Computed values

Cs2CuF6 [Fm-3m], neutral vacant Cs site, 36-atom cell / SCAN (remark: doubtful) / D(E) averaged from about 0.4 eV below to about 0.4 eV above EF: 0.307 states/eV per atom / spin polarization near the Fermi level: 97.99 %
HfZr2Ti3N6 [P3m1], O at the N position (site 2 of 6), 4.17% O / DFT-PBE / D(E) averaged from about 0.4 eV below to about 0.4 eV above EF: 0.380 states/eV per atom
SnGeTe2Se2, free-standing 2D crystal / WC / D(E) averaged from about 0.4 eV below to about 0.4 eV above EF: 0.466 states/eV per atom
LiMgAg2 [P4/mmm] / DFT-r2SCAN / D(E) averaged from about 0.4 eV below to about 0.4 eV above EF: 0.326 states/eV per atom / highest zone-center phonon frequency of the computed cell: 327.8 cm-1
CoNiSi4 [R-3m] / SCAN / D(E) averaged from about 0.4 eV below to about 0.4 eV above EF: 0.177 states/eV per atom
TaW2MoS8 [P3m1], neutral S antisite on the W site (site 2 of 2), 36-atom cell / PBE+D3(BJ) / D(E) averaged from about 0.4 eV below to about 0.4 eV above EF: 0.240 states/eV per atom
Sc3TiN4 [Pm-3m] / rSCAN (remark: doubtful) / D(E) averaged from about 0.4 eV below to about 0.4 eV above EF: 0.167 states/eV per atom
TaNb3C4 [Pm-3m] / DFT-r2SCAN / D(E) averaged from about 0.4 eV below to about 0.4 eV above EF: 0.345 states/eV per atom